Simulation summary

hexagonal MgHf$_{2}$B$_{6}$ (magnesium hafnium boride) (P6/mmm, #191), cell parameters taken from MgTi$_{2}$B$_{6}$ | HSE06 | density of states within about 0.2 eV of the Fermi level: 0.120 states/eV per atom
SrBi2TiO6 (R3), at 12 GPa | r2SCAN (remark: doubtful) | mean electron effective mass: 0.94 electron masses
tetragonal UCo$_{2}$Ge$_{2}$ (uranium cobalt germanide) (I4/mmm, #139) | HSE06 | density of states within about 0.2 eV of the Fermi level: 0.442 states/eV per atom | spin polarisation near the Fermi level: -23.42 % | largest spin moment on one atom: 1.781 μB
orthorhombic Si$_{2}$GeO$_{6}$ (C222, #21) | SCAN (remark: doubtful) | hole mass (harmonic mean over directions): 2.995 m_e
trigonal CaIrAlO$_{6}$ (calcium iridium aluminum oxide) (P$\bar{3}$1c, #163) | AM05 | calculated band gap: 0.0 eV
tetragonal In$_{2}$CuO$_{4}$ (indium copper oxide) (I4/mmm, #139) | r2SCAN | calculated band gap: 0.0 eV
tetragonal Y-Pt-Ga-Sn compound Y$_{4}$Pt$_{4}$GaSn (P4/mnc, #128) | PBEsol | formation energy: -1.1 eV per atom
trigonal Mn-Co-Ga compound MnCo$_{3}$Ga$_{2}$ (P$\bar{3}$m1, #164), P = 3 GPa | OFR2 | net magnetic moment: 0.8 μB per atom
tetragonal Ba-Ca-Pb compound BaCaPb (P4/nmm, #129) | PET-OMat-S (machine-learned potential) (remark: without LO-TO splitting) | highest zone-center phonon frequency: 175 cm⁻¹
tetragonal Hf$_{3}$Ge$_{2}$ (hafnium germanide) (P4/mbm, #127) | HSE06 | volume: 19 Å³ per atom
trigonal BaIrAlO$_{6}$ (barium iridium aluminum oxide) (P$\bar{3}$1c, #163) | r2SCAN | formation energy: -1.9 eV per atom
rhombohedral TaIr$_{3}$O$_{8}$ (tantalum iridium oxide) (R$\bar{3}$, #148) | PBEsol | volume: 10 Å³ per atom
hexagonal VGe$_{2}$ (vanadium germanide) (P6$_{2}$22, #180), ε$_{biax}$ = -2% in the (0001) plane | PBEsol+DMFT | largest lasting moment of a d shell in the paramagnet: 0.291 μB | largest instantaneous moment of a d shell: 1.895 μB | mass enhancement of the quasiparticles: 1.291
cubic Mg$_{6}$TiO$_{8}$ (magnesium titanium oxide) (Fm$\bar{3}$m, #225), +1% strain applied along the [001] axis | rigid-ion Morse (force field) | volume: 10 Å³ per atom
orthorhombic CdZrO$_{3}$ (cadmium zirconium oxide) (Pnma, #62), P = 5 GPa | HSE06 | longest distance from O to its first shell of neighbours: 2.361 Å | change in volume: -2.555 %
rhombohedral Sc$_{2}$AsTe (R$\bar{3}$m, #166), +3% strain applied along the [11$\bar{2}$0] axis | BEEF-vdW | volume: 24 Å³ per atom
rhombohedral Cu-Rh-Al compound CuRh$_{5}$Al$_{9}$ (R3, #146) | r2SCAN | density of states within about 0.4 eV of the Fermi level: 0.412 states/eV per atom
tetragonal Ba$_{2}$SeH$_{2}$ (I4/mmm, #139), +0.8% strain applied along the [100] axis | r2SCAN | mean electron effective mass: 0.50 electron masses
Ru2Ge (P63/mmc) | PBEsol+SOC | density of states within about 0.2 eV of the Fermi level: 1.335 states/eV per atom | largest spin moment on one atom: 0.655 μB | largest orbital moment on one atom, in size: 0.066 μB
W2AlInSe8 (Cm) | r2SCAN | reflectance at 589 nm: 40.68 % | extinction coefficient at 589 nm: 2.099 | refractive index at 193 nm: 1.905 | extinction coefficient at 193 nm: 1.967
Cu3Pt9Al4 (Amm2) | SevenNet-l3i5 (machine-learned potential) | shear modulus (Hill average): 49.11 GPa | Young's modulus (Hill average): 136.1 GPa | Poisson's ratio (Hill average): 0.386 | longitudinal speed of sound in a polycrystal: 4.241 km/s | transverse speed of sound in a polycrystal: 1.829 km/s | elastic Debye temperature: 252.1 K
orthorhombic Ir-Co-Ni compound IrCo$_{6}$Ni$_{5}$ (Cmmm, #65), uniaxial strain ∥ [001]: +4.5%, transverse dimensions constant | HSE06 | net magnetic moment: 1.4 μB per atom
Hf3S5Te (P3m1), +3.6% biaxial strain in the (0001) plane, other dimensions held | r2SCAN+D3(BJ) (remark: doubtful: the gap is so narrow that the bands may be crossed or inverted) | calculated smallest direct gap: 0.447 eV
cubic Li$_{6}$PO$_{5}$I (F$\bar{4}$3m, #216), ε$_{biax}$ = +1% in the (001) plane | MS0 | volume: 11 Å³ per atom
hexagonal FePtSi (iron platinum silicide) (P6$_{3}$/mmc, #194), cell parameters taken from FeNiSi | PBEsol+SOC | density of states within about 0.2 eV of the Fermi level: 0.888 states/eV per atom | largest spin moment on one atom: 0.173 μB | largest orbital moment on one atom, in size: 0.015 μB
trigonal Mo$_{3}$S$_{4}$Te$_{2}$ (P3m1, #156), ε$_{biax}$ = -3% in the (0001) plane | r2SCAN+D3(BJ) | volume: 20 Å³ per atom
hexagonal Eu$_{2}$Zn$_{2}$GeSn (P$\bar{6}$m2, #187) | LDA+U | volume: 23 Å³ per atom
monoclinic Ag$_{3}$Cl$_{5}$ (silver chloride) (C2/m, #12) | PBEsol | volume: 24 Å³ per atom
orthorhombic Li$_{2}$Ba$_{2}$BiSb (lithium barium bismuth antimonide) (Imma, #74), (001)-plane biaxial strain: +2%, cell clamped out of plane | evGW@r2SCAN | calculated smallest direct gap: 1.018 eV
rhombohedral Eu$_{2}$PBr (R$\bar{3}$m, #166), uniaxial strain ∥ [11$\bar{2}$0]: +2%, transverse dimensions constant | r2SCAN (remark: doubtful: the average over energy may be far from the value at the Fermi level itself, and can even change the other way) | density of states within about 0.2 eV of the Fermi level: 1.960 states/eV per atom
tetragonal ZrNi$_{2}$Si$_{2}$ (zirconium nickel silicide) (I4/mmm, #139), ε$_{biax}$ = -1% in the (100) plane | MACE-MPA-0 (machine-learned potential) | energy relative to the unstrained cell: 2.532 meV/atom | mean in-plane stress, positive in tension: -3.020 GPa
monoclinic P$_{2}$TeS$_{8}$ (C2/m, #12) | HSE06+D3 | lattice constant a: 9.470 Å | lattice constant b: 11.14 Å | lattice constant c: 6.018 Å | density: 2.458 g/cm³ | mean distance to the nearest neighbour: 2.088 Å | β of the conventional cell: 108.4 °